Calculated properties

Crystal  Symmetry  Case  Theory  Remark  Expansion perpendicular to the sheet [Å]
copper (Cu)  #225  (111) cleavage with Ge replacing Cu atoms at the fracture plane, Ge coverage 4.52 atoms nm⁻² or 1 per 4 primitive 1×1 cells of the plane, no net cell charge, cut through a 2.06 Å interlayer gap, Ge embedded in the bulk before separation  r²SCAN  estimated from the stress that remains  0.07